Compound & Space group & System & Method & Result \\
\hline
defect chalcopyrite cadmium aluminum selenide & - & - & PBEsol & highest phonon frequency at q = 0 for the cell used in the calculation 370.7 1/cm \\
KInTe2 & I4/mcm & Ti substituting for In, 1 in 8 & LDA & total spin moment per cell 0.927 Bohr magnetons; largest single-site spin moment (m$_{max}$) 0.863 Bohr magnetons \\
CsKBr$_{2}$ & P-3m1, #164 & (11-20) surface, 4.7 Å film & HSE06@PBE & valence band maximum below the vacuum level 7.01 eV \\
ZrTiGeSi$_{3}$ & C2, #5 & - & LDA & density of states within about 0.2 eV of the Fermi energy 0.360 states/eV per atom \\